First-principles data

## clean TiN(100) surface, reaction WCl5 → WCl4* + Cl* at a full inhibitor layer of acetylacetone (enol) (bound by Hacac → C5H7O2* + ½ H2; 3.4 per nm²), 1.78 nm² cell
rev-vdW-DF2//r2SCAN+rVV10 results
remark: not checked against measurements; the adsorbed precursor is ionized, so this holds only at about one per cell
E$_{a}$ from the adsorbed state: 1.74 eV

## H/Si(001)-(2×1) with ε∥ = −1.5%, reaction H* + H* → H2(g) (recombinative desorption) at neighbouring atoms of two dimers in one row (Si-H and Si-H), 2.29 nm² cell
RPBE//r2SCAN+rVV10 results
remark: r2SCAN+rVV10 missed its lab check on barriers
reaction barrier: 2.12 eV
energy barrier of the reverse surface reaction, from adsorbed products: -0.01 eV
overall energy barrier including desorption (largest rise from any state to a later one): 2.13 eV